FeNi (No. 221) / DFT (PBE) / E_form 0.08 eV atom⁻¹